Simulation summary

gaseous TaCl3(NEtMe)⁺, singlet, cation of: trichloro(ethylmethylamido)tantalum / ωB97X-D3(BJ) / ZPE 3.151 eV